At the HSE06@PBE level, α-quartz GeO2 (pressure: 1.5 GPa) shows a theoretical band gap of 5.35 eV. Experiment gives GeO2 (hexagonal, quartz type, P3121) at ambient pressure a band gap of 6.6 eV.